DFT results

[r²SCAN] NbSi (#62): bulk modulus = 197 GPa
[r²SCAN] Nb3C2 (#166): bulk modulus = 250 GPa